Calculated properties

At the HSE06-D3(BJ)//r2SCAN+rVV10 with a ωB97M-V cluster correction level, the etch step (*Ge)SiH3 + HF(g) + H2O(g) → *GeH + H2O(g) + SiH3F(g) (HF breaking the last Si-Ge back bond, with H2O as the proton's relay) on H-terminated Ge(111) (one H per surface Ge atom) (periodic slab with a lateral area of 1.25 nm²) (remark: r2SCAN+rVV10 missed its lab check on barriers) shows an activation barrier (from the adsorbed state) of 1.10 eV, a transition-state energy (relative to the separated reactants) of 0.45 eV and a reverse barrier (from the adsorbed products) of 1.73 eV. At the PBEsol on HSE06 geometries level, Re incorporated on the Si sublattice (Re_Si) in alpha-quartz SiO2 (P3_221) (charge 0, spin 1/2, about C2 symmetry, nucleus: Si with 4 O at 1.61 to 1.62 Å, 3.11 Å from the atom with the most spin, mean of 2 alike) (remark: the isotropic part lacks core polarization) shows an isotropic ²⁹Si hyperfine coupling a of -24.8 MHz and an axial ²⁹Si hyperfine coupling b (A∥ = a + 2b) of -1.94 MHz. At the optB88-vdW on rev-vdW-DF2 geometries level, an ordered monolayer of the thiol C4H10S (R-SH → RS* + ½ H2, R = butyl) on bare (110) surface of RuAl (remark: this kind of calculation missed its lab check; r2SCAN+rVV10's magnetism here may be an artefact) shows a packing density with the lowest energy per molecule (out of 3.19, 3.99 and 5.32) of 3.99 molecules/nm². At the harmonic transition-state theory on RPBE//rev-vdW-DF2 level, H* + SiF* → Si* + HF* on Pt(111) shows a log10 of the forward rate constant in s⁻¹ (200 °C, per site at unit coverages) of -9.4, a log10 of the forward rate constant in s⁻¹ (300 °C, per site at unit coverages) of -5.5, a log10 of the forward rate constant in s⁻¹ (400 °C, per site at unit coverages) of -2.7 and a log10 of the backward rate constant in s⁻¹ (300 °C, per site at unit coverages) of 8.5. At the optB88-vdW//rev-vdW-DF2 level, the reaction SiH3N(CH3)2* → N(CH3)2* + SiH3* on Co/Si-terminated CoSi(100) precovered with 3.2 Me-amd per nm² (1.56 nm² cell, Me-amd: N,N'-dimethylacetamidinate) (remark: the same calculation in rev-vdW-DF2 missed its lab check on clean surfaces' barriers; it may split as it lands; the layer has a lower arrangement that the search missed; only an estimate, as no saddle converged) shows an activation barrier from the adsorbed reactant of 1.81 eV. At the RPBE on PBEsol geometries level, interstitial Cl at the 1/2⟨111⟩ screw dislocation in Nb (Im-3m) (Burgers vector 1/2⟨111⟩, line along ⟨111⟩, one defect per 8.5 Å of line) (remark: the same calculation in r2SCAN missed its lab check in other metals) shows a binding energy to the dislocation (positive if they attract) of 0.40 eV. At the TASK level, near-interfacial V_O in an amorphous Al2O3/SiO2 bilayer, both layers amorphous (at a depth of 1.2 Å in amorphous Al2O3 from interface 1) (remark: one site in one model; includes a wider rearrangement of the stack; an unsure charge correction; a lower structure may be missing; the same calculation in HSE06 missed its lab check) shows a transition level above valence band of amorphous Al2O3 (+2/0) of 3.79 eV. According to r2SCAN+rVV10, the reaction Si2H6 → SiH3* + SiH3* (dissociative adsorption) on bare W(110) (1.13 nm² cell) (remark: not checked against measurements) has a reaction energy (from the separated reactants to the product) of -5.68 eV. At the r2SCAN meta-GGA level, Hf on Al's site next to interstitial H in rhombohedral LaAlO3 (R-3c) (charge 0) (remark: such values missed their lab check, which had only other elements) shows an initial-state La 3d binding-energy shift from the perfect crystal (mean over 2 atoms 2.6 Å from the defect's centre) of -0.26 eV, an initial-state Al 2p binding-energy shift from the perfect crystal (mean over 2 atoms 3.2 Å from the defect's centre) of -0.09 eV and an initial-state La 3d binding-energy shift from the perfect crystal (mean over 2 atoms 3.6 Å from the defect's centre) of -0.30 eV. At the binary-encounter-Bethe (BEB) theory on G0W0 levels//ωB97X-D3(BJ) level, gaseous Bi(OtBu)3 (name: tris(tert-butoxo)bismuth) (remark: not checked against measurements) shows a total electron-impact ionization cross section at 10 eV of 0.217 Å², a total electron-impact ionization cross section at 12 eV of 1.41 Å², a total electron-impact ionization cross section at 15 eV of 5.86 Å², a total electron-impact ionization cross section at 20 eV of 16.2 Å², a total electron-impact ionization cross section at 30 eV of 31.0 Å² and a total electron-impact ionization cross section at 50 eV of 43.1 Å². At the r2SCAN+rVV10 with PBEsol's Born charges and ε∞ level, rutile TiO2 with 1 In for Ti and 1 V for Ti in 16 formula units (lowest arrangement found, stress-free, space group Cm, the ideal rutile cell's axes a ≤ b, single domain at 0 K and fixed strain) (remark: this method missed its lab check; the cell is polar, so this may be a frozen ferroelectric's response; undoped rutile TiO2 comes out much too soft) shows a mean static permittivity of 183, a static permittivity along a of 150, a static permittivity along b of 150 and a static permittivity along c of 248. According to harmonic transition-state theory on RPBE//rev-vdW-DF2, SiH3Br(ads) → SiH2Br(ads) + H(ads) on tetragonal MoSi2(110) (Mo/Si termination) (remark: it probably has a faster way to split; the saddle is mainly another motion than the bond's breaking; further bonds break past the saddle) has a log10 of the forward rate constant in s⁻¹ (200 °C) of 8.0, a log10 of the forward rate constant in s⁻¹ (300 °C) of 8.9, a log10 of the forward rate constant in s⁻¹ (400 °C) of 9.6, a log10 of the backward rate constant in s⁻¹ (300 °C, per site at unit coverages) of 8.8 and a log10 of the reaction probability per collision from the gas (300 °C) of -0.4. According to RPBE//rev-vdW-DF2, the reaction Cu(Me-amd)* → Cu(CH3NC(CH3)NCH2)* + H* on Al-terminated θ-CuAl2(001) precovered with 2.2 Me-amd per nm² (1.83 nm² cell, Me-amd: N,N'-dimethylacetamidinate) (remark: the layer has a lower arrangement that the search missed; the surface itself rearranges; the layer rearranges into a higher form than its reference, and a lower one may exist; any barrier to entering the layer is left out) has an energy of the transition state relative to the gas-phase reactant of -0.44 eV. At the r2SCAN on HSE06 geometries level, Ca incorporated on the Ga sublattice complexed with Fe incorporated on the Ga sublattice (Ca_Ga–Fe_Ga) in monoclinic Ga2O3 (charge +1, spin 3/2, on the Ga site with 6 O at a mean 2.00 Å and the Ga site with 6 O at a mean 2.00 Å, about C1 symmetry, nucleus: O with 1 Fe at 1.91 Å, 2 Ga at 1.91 to 2.08 Å and 1 Ca at 2.35 Å, 1.91 Å from the atom with the most spin) (remark: the ground state is unsure; in a test radical the isotropic part was over 25% off the all-electron value) shows an isotropic ¹⁷O hyperfine coupling a of -4.60 MHz and an axial ¹⁷O hyperfine coupling b (A∥ = a + 2b) of 3.66 MHz. At the r2SCAN+rVV10 level, acetic acid adsorbed on GaN(10-10), with one NH2 on each top Ga and one H on each top N (molecular adsorption, coverage 1.01 nm⁻²) (remark: not checked against measurements; at best metastable, as a reacted form is lower in r2SCAN+rVV10) shows an adsorption energy (negative if bound) of -0.85 eV. At the HSE06 on r2SCAN geometries level, an O atom (bonded to 1 In, 1 Ga and 2 Zn; 3.06 Å from the defect) at interstitial H (charge +1; as a hydroxyl; nearest metals Ga at 2.5 Å, In at 2.7 Å, Ga at 2.9 Å, In at 3.1 Å and Zn at 3.1 Å) in amorphous InGaZnO4 quenched at 3 K/ps (remark: such values missed their lab check; a learned potential made the glass) shows a quadrupole coupling C_Q of ¹⁷O of -2.42 MHz.